Simulation summary

formula  symmetry  theory  enthalpy of formation [eV per atom]
Au3Ti3C2  R-3m, no. 166  DFT (r2SCAN)  -0.69
WZn3N4  Pmn21, no. 31  DFT (r2SCAN)  -0.42